Within r2SCAN, MgTiPdAu (F-43m, #216) is found to have a shear modulus G of 42.2 GPa, a modulus of elasticity in tension of 115 GPa, a Poisson's ratio σ of 0.36, a ρ of 9.52 g cm⁻³, a modulus of hydrostatic compression of 134 GPa and an elastic anisotropy index Aᵁ of 1.5. Within r2SCAN, Sr2Pd4SnSb3 (P-4m2, #115) is found to have an optical dielectric constant (real part, 633 nm) of -7.3 and a dielectric loss factor ε″ at 633 nm wavelength of 8.5.